DFT results

Task: estimate the PET-OMAD-S (machine-learned potential) result for CaPb2S3 (space group No. 139).
Answer: C44 13.16 GPa, Voigt-Reuss-Hill Poisson ratio ν_VRH 0.290, longitudinal acoustic velocity (polycrystalline average) 3.818 km s⁻¹, aggregate shear-wave velocity V_S 2.075 km s⁻¹ and Debye temperature from elastic constants 236.4 K

Q: What does PET-OMat-S (machine-learned potential) give for ZnZrO3 (space group R3c) (on the lattice of ZnTiO3)?
A: The C44 is 73.72 GPa, the Voigt-Reuss-Hill Poisson ratio ν_VRH is 0.383, the longitudinal acoustic velocity (polycrystalline average) is 7.355 km s⁻¹, the aggregate shear-wave velocity V_S is 3.205 km s⁻¹ and the Debye temperature from elastic constants is 489.8 K.

Q: What does DFT-PBEsol give for fluorite-type lanthanum dihydride (space group No. 225)?
A: The C44 is 47.78 GPa, the Voigt-Reuss-Hill Poisson ratio ν_VRH is 0.289, the longitudinal acoustic velocity (polycrystalline average) is 4.552 km s⁻¹, the aggregate shear-wave velocity V_S is 2.481 km s⁻¹ and the Debye temperature from elastic constants is 337.3 K.
Measurements on it find a Debye temperature of 243 K.

Task: estimate the GFN1-xTB (tight binding) result for In8P7Sb (space group No. 115).
Answer: C44 27.86 GPa, Voigt-Reuss-Hill Poisson ratio ν_VRH 0.352, empirical-model Hv 3.217 GPa, longitudinal acoustic velocity (polycrystalline average) 4.426 km s⁻¹, aggregate shear-wave velocity V_S 2.114 km s⁻¹ and Debye temperature from elastic constants 234.9 K

Q: What does PET-OMAD-S (machine-learned potential) give for Nb2Al (space group No. 139) (constrained to the Nb2In lattice)?
A: The C44 is 50.03 GPa, the Voigt-Reuss-Hill Poisson ratio ν_VRH is 0.317, the longitudinal acoustic velocity (polycrystalline average) is 4.887 km s⁻¹, the aggregate shear-wave velocity V_S is 2.528 km s⁻¹ and the Debye temperature from elastic constants is 316.6 K.

Q: What does Stillinger-Weber (force field) give for Cd4HgSe5 (space group No. 82)?
A: The C44 is 32.96 GPa, the Voigt-Reuss-Hill Poisson ratio ν_VRH is 0.273, the longitudinal acoustic velocity (polycrystalline average) is 3.817 km s⁻¹, the aggregate shear-wave velocity V_S is 2.133 km s⁻¹ and the Debye temperature from elastic constants is 233.4 K.

Q: What does MACE-MPA-0 (machine-learned potential) give for Zr6PtAl2 (space group No. 189)?
A: The C44 is 56.81 GPa, the Voigt-Reuss-Hill Poisson ratio ν_VRH is 0.333, the longitudinal acoustic velocity (polycrystalline average) is 4.926 km s⁻¹, the aggregate shear-wave velocity V_S is 2.463 km s⁻¹ and the Debye temperature from elastic constants is 299.4 K.

Q: What does SevenNet-l3i5 (machine-learned potential) give for Ta2IrO6 (space group No. 164)?
A: The C44 is 108.4 GPa, the Voigt-Reuss-Hill Poisson ratio ν_VRH is 0.322, the longitudinal acoustic velocity (polycrystalline average) is 5.175 km s⁻¹, the aggregate shear-wave velocity V_S is 2.652 km s⁻¹ and the Debye temperature from elastic constants is 401.2 K.